First-principles data

crystal, space group, system, theory, remark, result
rhombohedral Cr₂Nb₂HfN₅, "R3m, No. 160", "point defect Mo_Cr (site 1 of 2), substitution level 1/8", HSEsol, "doubtful: the cells may differ in a second way, such as a distortion that only some of them made, so their differences needn't come from the stated change", net spin magnetisation per cell 16.09 Bohr magnetons
tetragonal Sr₄SbTe₂Cl, "I4/mmm, No. 139", "(100)-oriented surface, 13.0 Å thick", GGA-PBEsol, -, calculated band-gap energy 1.09 eV
orthorhombic ordered Mg₀.₂₅Zn₀.₇₅O, "Pmc2₁, No. 26", "point defect N_O (site 3 of 4), substitution level 1/16", GGA-PBEsol, "doubtful: the moment doesn't fit the electron count, so bands are partly filled on this k-mesh", net spin magnetisation per cell 0.875 Bohr magnetons; largest on-site spin moment 0.366 Bohr magnetons
monoclinic B₇N₄P₃, "Cm, No. 8", -, HSE06+D3, -, calculated minimum direct band gap 1.494 eV
monoclinic Ga₆Ag₅Mg, "C2/m, No. 12", "(010)-oriented surface, 13.2 Å thick", r²SCAN+D3(BJ)-ATM, -, work function φ 4.36 eV
orthorhombic AlGa₅As₂Sb₄, "Pmm2, No. 25", "point defect Sn_Sb (site 4 of 4), substitution level 1/8", GGA-PBEsol, doubtful, substitution energy E_sub 0.67 eV
triclinic SiSSe, "P1̄, No. 2", "point defect Cl_S, substitution level 1/12", DFT-LDA, -, net spin magnetisation per cell 1 Bohr magnetons; largest on-site spin moment 0.474 Bohr magnetons
tetragonal Sc₂SbO₂, "I4/mmm, No. 139", "point defect Mo_Sb, substitution level 1/5", GGA-PBEsol, -, substitution energy E_sub 3.18 eV
Ba2IrO4, I4/mmm, -, r²SCAN+rVV10, -, electronic density of states near the Fermi level (within about 0.2 eV) 0.517 states/eV per atom
tetragonal Al₄Co₅Ta, "P4/mmm, No. 123", -, GGA-PBEsol, -, wavenumber of the lowest-lying optical phonon at the Brillouin zone centre (negative if imaginary) 81.75 1/cm
tetragonal Au₂Mg₂Ba, "I4/mmm, No. 139", "neutral point defect Auᵢ, relative to the pure elements, supercell of 25 atoms", PET-MAD-S 1.6 (machine-learned potential), -, formation energy 0.79 eV
cubic AgCo₄Ta, "F4̄3m, No. 216", "point defect Au_Ag, substitution level 1/4", PBEsol+DMFT, -, largest screened d-shell local moment in the paramagnetic phase 0.435 Bohr magnetons; largest equal-time local magnetic moment of any d shell 1.491 Bohr magnetons
cubic WCaF₆, "Fm3̄m, No. 225", -, PET-MAD-S 1.6 (machine-learned potential), -, E_f -3.11 eV/atom
monoclinic SnW₂S₅Te, "Cm, No. 8", -, HSE, -, calculated minimum direct band gap 1.183 eV
orthorhombic Sn₃Pd₂RhYLa₂, "Amm2, No. 38", -, MACE-MPA-0 (machine-learned potential), -, cell volume per atom 23.5 Å^3/atom
triclinic CuCs₃F₆, "P1̄, No. 2", "point defect Cl_F (site 3 of 3), substitution level 1/18", r²SCAN, -, net spin magnetisation per cell 6 Bohr magnetons; largest on-site spin moment 1.143 Bohr magnetons
triclinic Pd₁₃Si₂, "P1̄, No. 2", "point defect As_Si, substitution level 1/4", HSE, -, substitution energy E_sub 0.85 eV
monoclinic MnLaOTe₂, "C2/m, No. 12", "point defect I_Te (3-fold site), substitution level 1/12", r²SCAN, "not the ground state; doubtful: the average over energy may be far from the value at the Fermi level itself, and can even change the other way", near-E_F spin polarization 68.61 %
WMn4Al, F-43m, "Re substituting for Mn, 1 in 16", DFT-LDA, -, electronic density of states near the Fermi level (within about 0.4 eV) 1.277 states/eV per atom; largest on-site spin moment 0.002 Bohr magnetons
monoclinic SnPbCdZnRb₄, "Cm, No. 8", -, HSE, doubtful: it includes the strain energy of another functional's geometry, Rb₄Zn₂PbSn–Rb₄Cd₂PbSn mixing energy (Amm2 endmembers as reference) 1.535 meV atom⁻¹
tetragonal Al₂CuPd, "P4/mmm, No. 123", "neutral point defect V_Pd, relative to the pure elements, supercell of 32 atoms", HSE, doubtful: it includes the strain energy of another functional's geometry, formation energy 2.17 eV
monoclinic KGeF₂Cl, "P2₁/m, No. 11", "(010)-oriented surface, 5.9 Å thick", HISS, -, calculated minimum direct band gap 5.614 eV
orthorhombic NiPt₂Zr₃Ge₃, "Imm2, No. 44", -, GGA-PBEsol, -, bulk elastic modulus 155 GPa
BaCuSi2O6, I4/mmm, "neutral Cu-on-Si antisite, 40-atom cell", PBEsol+DMFT, -, largest screened d-shell local moment in the paramagnetic phase 0.929 Bohr magnetons; largest equal-time local magnetic moment of any d shell 1.014 Bohr magnetons
tetragonal WGe₂, "I4/mmm, No. 139", "point defect Si_Ge, substitution level 1/18", r²SCAN+SOC, doubtful: it includes the strain energy of another functional's geometry, substitution energy E_sub -0.52 eV
triclinic H₃Sn₂PCO₃Cl₂, "P1̄, No. 2", "point defect As_C, substitution level 1/4", DFT-LDA, doubtful: it includes the strain energy of another functional's geometry, substitution energy E_sub 3.23 eV
tetragonal CuScOS, "P4/nmm, No. 129", -, r²SCAN-L, doubtful: it includes the strain energy of another functional's geometry, E_f -2.01 eV/atom
LaCoZn, P-62m, -, SevenNet-l3i5 (machine-learned potential), without LO-TO splitting, highest-frequency Γ mode without LO–TO splitting 229 1/cm
hexagonal ZnSnSe₂, "P6₃mc, No. 186", -, rVV10, -, E_f -0.43 eV/atom
trigonal ordered In₀.₅Ga₀.₅Se₀.₅Te₀.₅, "P3m1, No. 156", "neutral point defect Oᵢ, supercell size: 36 atoms", HSE06+D3(BJ), -, calculated largest gap near E_F 0.670 eV; calculated energy gap between occupied and unoccupied states 0.670 eV
monoclinic Bi₃Pd₂Sr₂, "C2/m, No. 12", "(100)-oriented surface, 15.9 Å thick", v2-sregTM, -, work function φ 3.14 eV
monoclinic ordered In₀.₂₅Al₀.₇₅As₀.₂₅Sb₀.₇₅, "Cm, No. 8", "(010)-oriented surface, 6.5 Å thick", GGA-PBEsol, -, IP 4.98 eV